DFT (PBE) gives H4Na2NiO10Se2 (space group P-1) (+1% isotropic strain within the (100) plane) (remark: doubtful: the differences between the cells may be largely numerical noise or rounding) a hole mass (harmonic mean over directions) of 7.569 m_e.
LAK gives iron palladium (FePd) (space group R-3m) (-3% isotropic strain within the (0001) plane) a density of states within about 0.2 eV of the Fermi level of 0.630 states/eV per atom, a mean Fermi velocity of 4.801 10⁵ m/s, a spin polarisation near the Fermi level of -65.96 % and a largest spin moment on one atom of 3.103 μB. Experimentally, unstrained FePd (CuAuI type, P4/mmm) has an ordered moment of 2.85 μB (for Fe).
DFT (PBE) gives ScInN2 (space group R-3m) (+2% biaxial strain in the (0001) plane) a volume of 12.6 Å³ per atom.
DFT (PBE) predicts that GaInTe2 (space group I222) has a volume of 31.2 Å³ per atom.